{"compound": "NaMoC3", "space_group": "Pm-3m", "system": "on the lattice of NaMoO3", "method": "PET-MAD-S 1.6 (machine-learned potential)", "bulk modulus B0 [GPa]": 248}
{"compound": "Fe3Co2Pd", "space_group": "P-3m1", "method": "EAM (force field)", "bulk modulus B0 [GPa]": 185}
{"compound": "Cs2RbTaS8", "space_group": "I-42m", "method": "DFT-LDA", "bulk modulus B0 [GPa]": 24}
{"compound": "NbSnBi", "space_group": "Cc", "method": "PET-OMat-S (machine-learned potential)", "bulk modulus B0 [GPa]": 91}
{"compound": "B1 YN", "method": "PET-OMat-S (machine-learned potential)", "bulk modulus B0 [GPa]": 154}
{"compound": "CsTlPb2F6", "space_group": "R3", "method": "SevenNet-0 (machine-learned potential)", "bulk modulus B0 [GPa]": 28}
{"compound": "CrTiCN", "space_group": "Pmmm", "method": "PET-OMat-S (machine-learned potential)", "bulk modulus B0 [GPa]": 208}
{"compound": "CdMgCl4", "space_group": "C2/m", "method": "r²SCAN+D3(BJ)", "bulk modulus B0 [GPa]": 23}
{"compound": "B2 CdAu", "method": "DFT (PBE)", "bulk modulus B0 [GPa]": 93}
{"compound": "TiAlN2", "space_group": "P3m1", "method": "DFT (PBEsol)", "bulk modulus B0 [GPa]": 202}
{"compound": "TiSiO4", "space_group": "F-43m", "system": "cell parameters taken from SnSiO4", "method": "MACE-MPA-0 (machine-learned potential)", "bulk modulus B0 [GPa]": 69}
{"compound": "WZ InP", "method": "DFT (PBE)", "bulk modulus B0 [GPa]": 60, "measured": "InP (F-43m): bulk modulus = 72.9 GPa"}